{"formula": "dicopper antimonide", "sg": "P4/nmm", "case": "(100) surface plane, slab thickness = 4.0 Å", "xc": "vdW-DF2", "work function [eV]": 4.85}